## Ag₂Pd₃Mg in P-3m1
PET-OMat-S (machine-learned potential) results
formation energy: -0.33 eV per atom

## Fe2Co2Ni3Pt in Fmmm
DFT (r2SCAN) results
formation energy: -0.15 eV per atom

## In₃Cu₃Au₂AgY₃ in Imm2
DFT (r2SCAN) results
formation energy: -0.50 eV per atom

## MgCd4Se5 in I-4
PBEsol+D3(BJ) results
remark: doubtful: it includes the strain energy of another functional's geometry
formation energy: -0.60 eV per atom

## SnIn₂BaO₆ in R3
SevenNet-l3i5 (machine-learned potential) results
formation energy: -1.80 eV per atom

## Cu₃Cd₃S₂Se₄ in P-3m1
PET-OMat-S (machine-learned potential) results
formation energy: -0.25 eV per atom

## Mg4Mn3RuAl4 in Immm
DFT (r2SCAN) results
remark: doubtful
formation energy: -0.03 eV per atom

## AlW₂Zr₃C₂ in P3m1
DFT (r2SCAN) results
formation energy: -0.27 eV per atom

## Zn₅HgSe₆ in P3m1
r2SCAN+rVV10 results
remark: doubtful: it includes the strain energy of another functional's geometry
formation energy: -0.70 eV per atom

## CuPtYLa in Amm2
DFT-PBEsol results
formation energy: -0.67 eV per atom

## ordered Zr₀.₂₅Ti₀.₇₅CoSi in I4mm
DFT (r2SCAN) results
formation energy: -0.72 eV per atom

## Sc3Ga in I4/mmm
AM05 results
formation energy: -0.29 eV per atom